{"compound": "bare W(110)", "system": "reaction HfCp(NMe2)3 → C11H22HfN3* + H* (by C-H scission; HfCp(NMe2)3 = (cyclopentadienyl)tris(dimethylamido)hafnium) at a full inhibitor layer of thiophene (bound by thiophene → C4H4S*; 2.7 per nm²), less one molecule per cell,, 1.48 nm² cell, gas at 10 Pa", "method": "transition-state theory on r2SCAN+rVV10", "remark": "not checked against measurements; from a constrained structure, not a true saddle; the true top may be higher; with estimated vibrations", "log10 of the first-order pre-exponential factor for reaction of the adsorbed species in s⁻¹ at 250 °C": 8.2, "log10 of the rate constant from the adsorbed state in s⁻¹ at 250 °C": 8.7, "common logarithm of the rate coefficient for the reverse process (per second) at 250 °C": 1.2, "log10 of the reactive sticking coefficient at 250 °C": -1.1}